hexagonal GaHf$_2$Mn$_3$(10$\bar{1}$0) surface (#194), 4.2 Å slab | DFT-HSE06 | E$_{vac}$ − E$_F$: 4.18 eV
tetragonal ClCuIO$_2$Sr$_2$(100) surface (#107), 7.9 Å slab | DFT-HSE06 | E$_{vac}$ − E$_F$: 4.47 eV
cubic AgAuPdSn(110) surface (#216), 9.2 Å slab | DFT-PBEsol | E$_{vac}$ − E$_F$: 4.55 eV
delafossite copper(I) gallium oxide(10$\bar{1}$0) surface, 6.0 Å slab | r²SCAN+D4 | E$_{vac}$ − E$_F$: 5.99 eV
HfCuGe2 (P4/nmm), (100) surface, 5.6 Å film | vdW-DF-cx | E$_{vac}$ − E$_F$: 4.24 eV
TaAu5 (C2/m), (100) surface, 6.0 Å film | DFT-PBEsol | E$_{vac}$ − E$_F$: 4.65 eV
tetragonal CCr$_2$La$_2$Si$_2$(100) surface (#139), 6.0 Å slab | DFT-HSE06 (remark: doubtful) | E$_{vac}$ − E$_F$: 3.07 eV
hexagonal GaMgSc(10$\bar{1}$0) surface (#194), 12.3 Å slab | optB88-vdW | E$_{vac}$ − E$_F$: 3.95 eV
rhombohedral CoGe$_2$PdSi$_2$(11$\bar{2}$0) surface (#160), 5.9 Å slab | r²SCAN+rVV10 | E$_{vac}$ − E$_F$: 4.88 eV
SnZr$_8$, thin film exposing the (110) face, ≈14-Å-thick layer, film plane {100} in the underlying cubic frame | HSEsol | E$_{vac}$ − E$_F$: 3.98 eV
cubic CoGaMnPt(110) surface (#216), 6.3 Å slab | DFT-r2SCAN | E$_{vac}$ − E$_F$: 4.71 eV
monoclinic NiSi$_2$Y$_2$(010) surface (#12), 8.3 Å slab | DFT (LDA) | E$_{vac}$ − E$_F$: 3.33 eV
tetragonal Ga$_2$In$_2$Mg(100) surface (#127), 7.2 Å slab | WC | E$_{vac}$ − E$_F$: 3.84 eV
tetragonal B$_4$Ir$_4$La(001) surface (#86), 4.0 Å slab | DFT-r2SCAN | E$_{vac}$ − E$_F$: 4.52 eV
tetragonal AlCaMgZn$_2$(100) surface (#119), 12.6 Å slab | DFT-PBEsol | E$_{vac}$ − E$_F$: 3.69 eV
tetragonal Al$_4$Co$_5$Fe(110) surface (#123), 8.0 Å slab | DFT-r2SCAN (remark: doubtful) | E$_{vac}$ − E$_F$: 4.89 eV
monoclinic Ag$_2$Au$_6$In(010) surface (#12), 8.3 Å slab | DFT-PBEsol | E$_{vac}$ − E$_F$: 4.89 eV
rhombohedral CoCuSn$_4$(11$\bar{2}$0) surface (#166), 6.6 Å slab | DFT (LDA) | E$_{vac}$ − E$_F$: 4.61 eV
hexagonal TaN (tantalum(III) nitride) (#189), (10$\bar{1}$0) surface plane, 12.0 Å slab | DFT-PBEsol | E$_{vac}$ − E$_F$: 4.47 eV [expt.: TaN (phase not stated): work function = 4.3 eV (film, approximate, gate metal)]
tetragonal Al$_4$HfIr$_5$(110) surface (#123), 8.4 Å slab | DFT-HSE06 | E$_{vac}$ − E$_F$: 4.88 eV
Cu2Sb2S5, Cd substituting for Sb in a sheet, 1 in 8 | DFT (LDA) (remark: doubtful) | E$_{vac}$ − E$_F$: 5.93 eV
GeSiC (I41md), (100) surface, 10.0 Å film | r²SCAN+SOC | E$_{vac}$ − E$_F$: 4.70 eV
monoclinic CoGeZr$_2$(100) surface (#11), 10.1 Å slab | DFT-r2SCAN | E$_{vac}$ − E$_F$: 3.37 eV
monoclinic Au$_2$Ni(001) surface (#12), 13.4 Å slab | DFT-HSE06 (remark: doubtful) | E$_{vac}$ − E$_F$: 4.67 eV
tetragonal Ge$_2$Ru$_2$Sr(101) surface (#139), 4.0 Å slab | DFT-PBEsol | E$_{vac}$ − E$_F$: 4.58 eV
tetragonal As$_2$BaNiTi(100) surface (#119), 6.0 Å slab | DFT-r2SCAN | E$_{vac}$ − E$_F$: 3.66 eV
tetragonal CuPt$_4$(110) surface (#87), 12.9 Å slab | DFT-HSE06 | E$_{vac}$ − E$_F$: 5.34 eV
tetragonal ordered Mg$_{0.2}$Zn$_{0.8}$Rh(110) surface (#123), 6.4 Å slab | HISS | E$_{vac}$ − E$_F$: 4.77 eV
TaNb2Mo3 (Pmma), (100) surface, 9.1 Å film | DFT (LDA) | E$_{vac}$ − E$_F$: 4.44 eV
Al$_3$Mn, thin film exposing the (100) face, roughly 9 Å in thickness, outermost Al sites occupied by In | HISS (remark: doubtful) | E$_{vac}$ − E$_F$: 4.18 eV
ScAgGa (P63/mmc), (11-20) surface, 6.7 Å film | GAM | E$_{vac}$ − E$_F$: 4.15 eV
orthorhombic PdPt$_3$V$_2$(100) surface (#65), 7.7 Å slab | DFT-PBEsol | E$_{vac}$ − E$_F$: 5.06 eV